{"compound": "bare amorphous InGaZnO4", "system": "surface Ga atom (bonded to 4 O, and to C of the adsorbate; 1.6 Å below the adsorbate-free surface's top heavy atom) beside intact adsorbed (3-dimethylaminopropyl)dimethylindium, coverage 0.86 per nm²", "method": "r2SCAN+rVV10", "remark": "one small patch, and a learned potential made the glass; partly dissociated, with a bond stretched by over 18%; at best metastable, as a reacted form is lower", "shortest bond length Ga-O [Å]": 1.90, "longest bond length Ga-O [Å]": 2.12, "bond length Ga-C (to the adsorbate) [Å]": 2.00}
{"compound": "pristine β-Ga₂O₃(010)", "system": "surface Ga atom (bonded to 3 O, and to Cl of the adsorbate; 0.1 Å below the adsorbate-free surface's top heavy atom; one of 2 alike) beside the adsorbed product of the step HfCl4 → HfCl3* + Cl*, coverage 0.73 per nm²", "method": "r2SCAN+rVV10", "remark": "the surface is metastable, as it has a lower form; the product may have lower forms", "shortest bond length Ga-O [Å]": 1.80, "longest bond length Ga-O [Å]": 1.86, "bond length Ga-Cl (to the adsorbate) [Å]": 2.38}